Compound  Space group  Case  Functional  Remark  Result
Co2 Rh1  P-3m1  -  r²SCAN  doubtful: it includes the strain energy of another functional's geometry  formation enthalpy 0.06 eV atom⁻¹
YB2 (yttrium diboride)  Cmmm  -  GGA-PBEsol  -  density of states within about 0.4 eV of the Fermi energy 0.346 states/eV per atom; orientationally averaged unscreened plasma frequency 5.277 eV; direction-averaged ρλ 11.16 10⁻¹⁶ Ω m²
thortveitite-type yttrium disilicate(110) surface  -  film 5.4 angstroms in thickness  PBE0@PBE  -  ionization potential (IP) 7.82 eV
ordered Mg0.5Zn0.5O(11-20) surface  R3m  film 8.1 angstroms in thickness  GGA-PBEsol  -  electron affinity χ 3.63 eV